- trigonal HfZr$_{4}$Se$_{10}$ [P$\bar{3}$m1, no. 164]: r2SCAN0 calculated band gap 1.89 eV
- monoclinic Rb$_{2}$PdHg$_{2}$Cl$_{8}$ [C2/m, no. 12]: HSE12 calculated band gap 3.89 eV
- NaSr2InI2Br4 [P1], at 1 GPa: r2SCAN calculated band gap 3.54 eV
- tetragonal PdNi$_{2}$Al [P4/mmm, no. 123], 2.5 GPa: v2-sregTM calculated band gap 0.00 eV